First-principles data

crystal; space group; system; method; surface energy [J/m2]
CaY3O2N2; I4/mmm; (105) surface; r²SCAN; 1.42
NO2F; Cmcm; (201) surface; r2SCAN+rVV10; 0.11